DFT results

Calculations on Co substituting for Al at the Σ9 (221)[1-10] symmetric tilt grain boundary in CsCl-type RuAl (one solute atom per 0.80 nm²) with DFT (PBEsol) (remark: not checked against measurements) yield a segregation energy at the most stable site, relative to a substitutional site in bulk RuAl (negative = favorable segregation) of -0.54 eV.
With r2SCAN meta-GGA, we obtain for Mn-for-Al substitution at the CSL interface of RuAl(110) and 3C-SiC(111) (Si-terminated) (1.64 nm² of interface per solute atom, surface cell ratio 13:20, relative rotation 16.1°, residual SiC strain 0.8% / -1.3%) (remark: not checked against measurements; an idealized interface, with no sites tried inside the SiC) a segregation energy at the most stable site, relative to a substitutional site in bulk RuAl (negative = favorable segregation) of -0.04 eV.
Calculations on P_Ru at the RuAl(110)/α-quartz SiO2(0001) coincidence interface with O-terminated SiO2 (1.26 nm² of interface per solute atom, surface cell ratio 10:6, relative rotation 0°, residual SiO2 strain 1.1% / -1%) with DFT (PBEsol) (remark: not checked against measurements; an idealized interface, with no sites tried inside the SiO2; the partner has distorted; the interface was relaxed in a higher electronic state) yield a segregation energy at the most stable site, relative to a substitutional site in bulk RuAl (negative = favorable segregation) of -3.36 eV.
With RPBE, we obtain for Si substituting for Al at the coincidence interface of RuAl(110) with Ti(0001) (one solute atom per 1.26 nm², matched at 10:18 surface cells, rotated by 5.3°, Ti strained by -2.2% and -4.2%) (remark: not checked against measurements; an idealized interface, with no sites tried inside the Ti; a lower structure may exist; a lower, rearranged form isn't counted) a segregation energy at the most stable site, relative to a substitutional site in bulk RuAl (negative = favorable segregation) of -0.04 eV.